First-principles data

| formula | symmetry | case | lab value | functional | remark | refr. index | refractive index anisotropy (Δn) |
|---|---|---|---|---|---|---|---|
| NaCl-type lithium iodide | - | on the r2SCAN+rVV10 structure | refractive index = 1.96 (298 K, Eu-activated) | r²SCAN+rVV10 with independent particles and HSE06's gap, at 589 nm | - | 2.09 | 0.000 |
| diopside (calcium magnesium metasilicate) | - | on the r2SCAN+D4 structure | refractive index = 1.67 (diopside, at 589 nm, single listed index), size of the birefringence = 0.029 (diopside, at 589 nm) | DFT-r2SCAN | of the electrons alone, at long wavelengths | 1.69 | 0.0372 |
| anglesite (PbSO4) | Pnma | - | refractive index = 1.8823 (anglesite, at 589 nm, anisotropic crystal), size of the birefringence = 0.017 (anglesite, single crystal, at 589 nm, natural gem crystal) | r²SCANh | of the electrons alone, at long wavelengths | 1.85 | 0.0190 |
| monoclinic neodymium dititanate | P2₁ | - | - | r²SCAN+D3 | of the electrons alone, at long wavelengths | 2.26 | 0.0997 |
| wurtzite zinc oxide | P6₃mc | on the r2SCAN structure | refractive index = 2.029 (at 589 nm), size of the birefringence = 0.016 (zincite, at 589 nm, natural crystal, 99.63% ZnO) | r²SCAN with independent particles and r²SCAN's gap | at long wavelengths | 2.09 | 0.0104 |
| siderite (iron carbonate) | - | - | refractive index = 1.789 (calcite type, geometric mean of ordinary (twice) and extraordinary indices), size of the birefringence = 0.234 (siderite, at 589 nm) | revPBE+D3 | D3 may have made this false; of the electrons alone, at long wavelengths | 2.56 | 0.171 |
| scheelite-type sodium periodate | - | - | refractive index = 1.705 (H0_4, tetragonal, at 589 nm, in the basal plane) | DFT (LDA) | of the electrons alone, at long wavelengths | 1.90 | 0.0757 |
| monoclinic BaGa₂Ge₂O₈ | P2₁/c | on the r2SCAN+rVV10 structure | - | DFT-r2SCAN | of the electrons alone, at long wavelengths | 1.71 | 0.0232 |